Calculated properties

| compound | symmetry | case | functional | remark | result |
|---|---|---|---|---|---|
| interfacial Co in the Ir(111)/two-layer graphene coincidence supercell | - | substitution at the most open Ir site, coverage one solute per 0.83 nm², 13:16 surface-cell coincidence, twist 13.9°, graphene strained -0.5%/-0.5% | r2SCAN+rVV10 | not checked against measurements; an idealized interface, with no sites tried inside the graphene | segregation energy ΔE_seg from a bulk Ir substitutional site (negative if bound) -0.01 eV |
| wurtzite AlN | - | substitutional sodium impurity at the aluminum site (Na_Al), total magnetic moment 3 μB for q = +1 and 2 μB for q = 0 | r2SCAN | the spin is unsure; from an extrapolated curve; such barriers missed their lab check, and real ones can be far lower | classical h⁺ capture barrier (CCD curve crossing, q_initial = 0) 0.00 eV |
| InP | F-43m | B on In's site at the coherent twin boundary on (111), twinned by rotation, not reflection, net charge 0 | PBEsol on rescaled r2SCAN geometries (VASP) | not checked against measurements; a relaxation didn't converge | E_seg at the site nearest the fault plane, negative for binding 0.046 eV; minimum segregation energy among sites near the fault, negative if attractive -0.024 eV |
| unfunctionalized TiN(100) | - | ordered monolayer of the thiol C6HF5S (R-SH → RS* + ½ H2, R = pentafluorophenyl), 2-molecule cell, 3.74 molecules/nm² | optB88-vdW on rev-vdW-DF2 geometries | not checked against measurements | energy change per molecule on reaction of the gas with the uncoated surface (negative if energy is released) -1.92 eV |
| C | Fd-3m | substitutional cobalt dopant (Co_C), charge state -2, 3 unpaired electrons, free-carrier scattering neglected | PBEsol (partly with r2SCAN force constants) + T-matrix and Boltzmann transport | the same calculation in r2SCAN missed its lab check on dopants that give free carriers; leaves out scattering by the defect's spin or reorientation; rough, as it's largely extrapolated to long waves; from a small supercell, whose images affect the defect strongly | lattice thermal conductivity (LTC) with 1 × 10^21 defects/cm^3 at T = 300 K 178 W m⁻¹ K⁻¹ |
| Co | P63/mmc | step along [1-210] (that of faces tilted towards (10-10)) on the (10-11) surface, (30-32) vicinal slab, no reconstruction, step height 1 layer, terrace width 12.5 Å, short first interlayer spacing on the terrace, second-lowest-energy step-edge termination (PBEsol), minimum coordination number 6 at Co | RPBE on rescaled PBEsol geometries | such dipoles came out smaller than the few measured ones | dipole moment per step-edge period μ_step (positive for a work function decrease) 0.201 D |
| oxygen interstitial near the heterointerface of an amorphous ZrO2 film on amorphous Al2O3 | - | depth 5.3 Å in amorphous ZrO2 measured from interface 1, bonds to 1 O and 2 Zr in the +2 charge state and to 3 Zr in the -2 state | TASK | one site in one model; the glass itself may hold the carrier; the defect moves or rebonds away from this site; the same calculation in HSE06 missed its lab check | E(+2/+1) − EV, with EV of amorphous ZrO2 0.18 eV |
| o-Hf0.5Zr0.5O2(100) on a-SiO2 | - | O atom (bonded to 2 Si at 1.56 to 1.71 Å with an angle of 134°; 1.8 Å from the defect's centre; 5.9 Å into the amorphous SiO2 from the other interface) at an O vacancy (charge +2; 5.8 Å into the amorphous SiO2 from the interface) in a stack | HSE06 | one small model of the interface; the alloy is an ordered stand-in | ground-state O partial charge from intrinsic atomic orbitals -0.87 e |
| Al7BN8 | Cm | Cr on Al's site, an ordered alloy, on the 4b site with 4 N neighbours at a mean 1.90 Å | r2SCAN | this charge state isn't settled | Bader charge of the Cr atom in charge state -2 0.83 e |
| conversion of one adsorbed H2O2 to 2 adsorbed OH species on the iridium (111) surface precovered by PF3 at an areal density of 2.9 per nm² | - | simulation cell of 1.03 nm² in the surface plane | harmonic transition-state theory on RPBE//rev-vdW-DF2 | any barrier to entering the layer is left out | log10(reaction probability per collision from the gas) at 300 °C, site blocking by the layer ignored -3.4 |
| cleavage of the Si–Br bond by water, assisted by HF, in the Si(SiH3)3–Br cluster model of halogen-etched silicon in aqueous solution | - | extra explicit waters: 3, etchant: 1 M, mechanism: associative | ωB97M-V/SMD//B3LYP-D4 | this method missed its lab check; no saddle was found, so a constrained structure stands in for it | ΔG_TS1 relative to the sum of the isolated reactants (Si–O bond making, T = 25 °C) 34.0 kJ mol⁻¹ |
| amorphous Ga-Zn oxide (Ga:Zn = 1:1) | - | Zn atom (neighbours O at 1.97, 2.05, 2.17 and 2.49 Å; H at 1.63 Å; nearest metal Ga at 2.90 Å; 1.63 Å from the defect) at an O vacancy with one H 2.5 Å away (charge -1; as H on metal; the missing O was bonded to 1 Ga and 2 Zn; the metals nearest to the vacant site are Ga at 1.6 Å, Zn at 1.7 Å, Zn at 2.2 Å, Ga at 2.9 Å and Ga at 3.3 Å) | LAK ΔSCF on r2SCAN geometries | not checked against measurements; a learned potential made the glass; metals trap two of the electrons; without the cell's charged background, about 0.2 eV higher per unit of positive charge | Zn 2p core-level binding energy shift relative to the Zn average in the defect-free film -0.18 eV |
| (10-10)-oriented LaCl3 surface | - | reaction La* + 3 Cl* + 2 H(Me2amd)(g) → La vacancy + LaCl(Me2amd)2(g) + 2 HCl(g) (Me2amd = N,N'-dimethylacetamidinate) at a top La atom (originally bonded to 8 Cl), lateral cell area of 1.96 nm² | HSE06-D3(BJ)//r2SCAN+rVV10 | r2SCAN+rVV10 missed its lab check on which materials etch | overall energy of reaction per atom etched 5.80 eV |
| wurtzite ZnO | P63mc | substitutional tellurium impurity at the oxygen site (Te_O), charge +1, spin 1/2, about C1 symmetry, nucleus: Zn with 3 O at 1.94 to 1.95 Å and 1 Te at 2.64 Å, 2.64 Å from the atom with the most spin | PBEsol on HSE06 geometries | - | quadrupole coupling constant of ⁶⁷Zn 34.0 MHz; atomic spin population (Voronoi partitioning) 0.056 electrons |
| InGaZnO4 | P2/m | substitutional tungsten impurity at the indium site (W_In), Ga and Zn ordered in rows, charge +1, spin 1, on the In site with 6 O at a mean 2.19 Å, about C2h symmetry, nucleus: In with 6 O at 2.14 to 2.24 Å, 3.33 Å from the atom with the most spin, mean of 4 alike | DD-PBE0 on HSE06 geometries | sensitive to the k-mesh; the isotropic part lacks core polarization | isotropic hyperfine coupling constant a_iso for ¹¹⁵In 233 MHz; axial hyperfine parameter b for indium-115 (with A∥ = a + 2b) 2.66 MHz |
| clean Si(001)-(2×1) surface | - | band of the Ge-H stretch of GeH bonded to Ge and two Si (one mode per cell) at the reacting site after the step SiHCl3(g) → SiCl3* + H* (at the two atoms of one dimer (bare Ge and bare Ge)), lateral cell size 2.4 nm² | PBEsol | not checked against measurements; the product may have lower forms; rough, from few k-points | absolute IR intensity A per cell (E ∥ surface, both directions summed) 11 km/mol |
| cubic Sc2O3 | Ia-3 | Li on Sc's site, on the 8a site with 6 O neighbours at a mean 2.12 Å | DD-RSH-CAM | this charge state isn't settled | nearest-neighbour distance dNN of Li (neighbour: O), charge +4 1.83 Å; off-center displacement of Li (charge state +4) 1.01 Å |
| CoSi | P213 | free-standing 0.76 nm thick (111) film, 12 atomic layers, unlike faces with the top one Co-terminated and cut 0.71 Å above the next Si layer, with 3 N atoms/nm² adsorbed in an ordered layer on the top face, 300 K, current along [10-1] | PBEsol on rescaled r2SCAN geometries | not checked against measurements; functionals differ widely on its moments | ballistic conductance per width G/W at -0.2 eV relative to the Fermi level 2.46 G₀/nm; ballistic conductance per width G/W at -0.1 eV relative to the Fermi level 2.58 G₀/nm; ballistic conductance per width G/W at +0.1 eV relative to the Fermi level 2.36 G₀/nm; ballistic conductance per width G/W at +0.2 eV relative to the Fermi level 2.05 G₀/nm |
| ordered Hf0.5Zr0.5O2 | Pc | defect pair of a substitutional lanthanum impurity at the hafnium site and a vacancy on the oxygen sublattice (La_Hf–V_O), polar orthorhombic phase, Hf and Zr in alternate (001) planes, charge 0, spin 1/2, on the O site with 2 Hf and 1 Zr at a mean 2.11 Å, about C1 symmetry, nucleus: Zr with 6 O at 2.04 to 2.23 Å, with the most spin | PBEsol on HSE06 geometries | the isotropic part lacks core polarization | ⁹¹Zr dipolar hyperfine term T (A∥ = a_iso + 2T) -14.5 MHz |
| wurtzite GaN | - | defect pair of a substitutional calcium impurity at the gallium site and the lithium interstitial (Ca_Ga–Li_i), ground-state structure at each charge state q | HSE06 | not checked against measurements | change in defect formation energy at -1.5% volumetric strain under hydrostatic deformation, charge state 0 295 meV; change in defect formation energy at +1.5% volumetric strain under hydrostatic deformation, charge state 0 -289 meV; change in defect formation energy at -2% biaxial strain in the (001) plane for charge state 0 671 meV; change in defect formation energy at +2% biaxial strain in the (001) plane for charge state 0 -684 meV; formation energy at -1% strain under [100] uniaxial stress relative to the unstrained crystal, charge state 0, energetically most favourable orientation 106 meV; formation energy at +1% strain under [100] uniaxial stress relative to the unstrained crystal, charge state 0, energetically most favourable orientation -122 meV |
| TaN | P-62m | B trapped at a vacancy of N, B at a site neighboring 5 Ta | r2SCAN | rough, from a coarse k-mesh | relaxation volume ΔV_rel 3.2 Å³ |
| amorphous Ga-Zn-O with Ga:Zn = 1:2 | - | O atom (bonded to 4 Zn; 3.60 Å from the defect) at interstitial H (charge +1; as a hydroxyl; nearest metals Zn at 2.3 Å, Zn at 2.4 Å, Ga at 2.5 Å, Zn at 2.5 Å and Zn at 2.5 Å) | r2SCAN | such values missed their lab check; a learned potential made the glass | ¹⁷O quadrupole coupling C_Q (eQV_zz/h) 1.40 MHz; η (EFG) 0.69 |
| hydroxylated bixbyite Y2O3(111), with 3.1 bridging OH per nm² | - | reaction O-H* + SiH3(NiPr2) → O-SiH3* + HNiPr2 (first ligand exchange), 1.94 nm² cell | rev-vdW-DF2//r2SCAN+rVV10 | r2SCAN+rVV10 missed its lab check on barriers; a higher saddle may lie on the way; the path ends above the lowest product, and the step's own rise may be far lower | energetic span of the reaction path, desorption included (largest rise from any state to a later one) 1.06 eV |
| polar orthorhombic (Pca21) HfO2 with Sc on 6.25% of the cation sites and compensating vacancies on 1.56% of the O sites | - | (111) film at -1% biaxial strain, one quasi-random Hf30Sc2O63 cell, lowest unconstrained path found for polarization reversal in 32 formula units | r2SCAN+rVV10 | not checked against measurements | energy barrier to polarisation reversal, ΔEb 36.1 meV per formula unit |